When the (110) facet of Z phase (NbCrN) (4.2 Å thick film) is calculated with optB88-vdW, the density of electronic states g(E) within roughly 0.2 eV on either side of the Fermi level is 0.660 states/eV per atom.